DFT results

[HSEsol] MgCdSn2P2As2 [P1], +1.5% uniaxial strain along [100]: atomic volume = 26.0 A^3/atom
[SevenNet-0 (machine-learned potential)] Sr6Ag3AlSn2 intermetallic [C2, #5], uniaxial [001] strain of +1% (remark: without LO-TO splitting): highest optical phonon frequency at Γ = 212 1/cm
[evGW0@PBEsol] beryllium telluride BeTe [P-3m1, #164]: theoretical minimum direct band gap = 3.739 eV; vs measured: BeTe (zinc blende, F-43m): smallest direct gap 4.1 eV (300 K, optical reflection)
[PBEsol] HfNb3CN2 [Imm2, #44]: lowest zone-center optical phonon frequency (negative if imaginary) = 141.6 1/cm, dimensionless electron–phonon coupling λ_el-ph = 0.612, electronic mean free path at room temperature = 4.048 nm
[PBEsol+SOC] MgYCu4 intermetallic [F-43m, #216]: average DOS within approximately ±0.2 eV of the Fermi level = 0.452 states/eV per atom
[r2SCAN] Ta2Zr3 [Fmmm], on the lattice of Ta2Nb3: average nearest-neighbor distance = 2.789 angstrom, ⟨d_NN⟩ (Zr site, 8-fold coordination) = 2.895 angstrom
[PBEsol] GaBr2I [P63/mmc] (remark: without LO-TO splitting): highest optical phonon frequency at Γ = 201 1/cm
[LDA] indium zinc arsenide InZnAs2 [P2/m, #10], with the lattice vectors of InAuAs2: average DOS within approximately ±0.2 eV of the Fermi level = 0.442 states/eV per atom, Fermi-surface average of v_F = 7.171 10⁵ m/s
[DD-RSH-CAM] YInSc2Al2N6 [Cm]: theoretical band gap = 2.48 eV
[PET-OMat-S (machine-learned potential)] BaZnGa intermetallic [Imm2, #44]: ΔE_f = -0.33 eV/atom
[r²SCAN+D3(BJ)] Nb2OSe3 [P3m1, #156]: crystallographic density D_x = 6.328 g/cm³, average nearest-neighbor distance = 2.432 angstrom, lattice constant a = 3.326 angstrom, unit-cell parameter c = 12.02 angstrom, ⟨d_NN⟩ (O site, 3-fold coordination) = 2.131 angstrom
[r2SCAN] lithium cadmium tin sulfide Li2CdSnS4 [I-42m, #121], under biaxial strain of -1.5% in the (001) plane: ε_⊥ (normal to the (001) plane) = 1.996 %
[LAK] magnesium zirconium nitride MgZr3N [Pm-3m, #221]: theoretical band gap = 0.00 eV
[PBEsol] TiMo2 intermetallic [Cmme, #67] (remark: without LO-TO splitting): highest optical phonon frequency at Γ = 245 1/cm
[PBEsol] Rb2P2SO5 [Imm2, #44], with the lattice vectors of Cs2P2SO5: lowest zone-center optical phonon frequency (negative if imaginary) = -69.51 1/cm, average high-frequency dielectric constant = 2.238, long-wavelength refractive index n_∞ averaged over polarisation directions = 1.496
[PET-OMat-S (machine-learned potential)] Ti2GaSn intermetallic [I-4m2, #119]: atomic volume = 17.9 A^3/atom
[HSE06] GaAlBP3 [Imm2, #44] (remark: without LO-TO splitting): highest optical phonon frequency at Γ = 669 1/cm
[PBEsol] BaCdCO3F2 [P63/m]: Debye temperature derived from elastic moduli = 312.7 K
[LDA] MoPAs [C2/m, #12]: atomic volume = 15.1 A^3/atom
[LDA] rubidium beryllium antimonide RbBeSb [P-6m2, #187] (remark: doubtful: the result may owe much to the strain of another method's geometry): theoretical band gap = 0.60 eV
[PBEsol] RbAsS2 [Cc], +2% biaxial strain in the (010) plane, other dimensions held: strain-induced change in total energy = 2.796 meV atom⁻¹, avg. in-plane stress (+ = tension) = 0.666 GPa
[Stillinger-Weber (force field)] CdZn5S4Te2 [P3m1, #156]: C44 = 28.04 GPa, ν_VRH = 0.332, longitudinal acoustic velocity (polycrystalline average) = 5.463 km/s, polycrystalline transverse sound velocity = 2.742 km/s, Debye temperature derived from elastic moduli = 319.4 K
[rVV10] InSiTe3 [P-31m]: atomic volume = 32.2 A^3/atom
[r²SCAN+D3(BJ)-ATM] hafnium molybdenum titanium nitride HfMoTi2N4 [Pmmm, #47]: theoretical band gap = 0.00 eV
[PBEsol] SrZn2GaSi [I4mm] (remark: without LO-TO splitting): highest optical phonon frequency at Γ = 319 1/cm
[vdW-DF2] barium vanadium palladium oxide BaV2PdO8 [P-3, #147], under biaxial strain of -1% in the (11-20) plane: atomic volume = 15.1 A^3/atom
[SG4] KSeBiS [Cm]: ΔE_f = -0.66 eV/atom
[PBEsol] Ba2Ag intermetallic [P-3m1, #164]: atomic volume = 48.7 A^3/atom
[rVV10] Ge2S3Se [P-3m1, #164] (remark: without LO-TO splitting): highest optical phonon frequency at Γ = 341 1/cm
[r2SCAN] magnesium titanium oxide MgTiO3 [C2/m, #12]: lowest zone-center optical phonon frequency (negative if imaginary) = 113.7 1/cm, mean κ_lat (T = 300 K) = 11.70 W/(m K), isotropic average of the lattice thermal conductivity tensor at room temperature in the absence of isotopic disorder = 11.85 W/(m K); vs measured: MgTiO3 (R-3): thermal conductivity 6.7 W/(m K) (ceramic, 298 K, 1.7% porosity)
[HSE06] barium silver molybdenum sulfide BaAg2MoS4 [I222, #23] (remark: not the ground state): atomic volume = 24.8 A^3/atom
[PBEsol+DMFT] CoNi3 intermetallic [R-3m, #166], under biaxial strain of +1.6% in the (0001) plane: largest lasting magnetic moment of any d shell in the paramagnetic regime = 1.072 μ_B, maximum instantaneous local moment of a d shell = 1.704 μ_B, quasiparticle mass enhancement = 2.469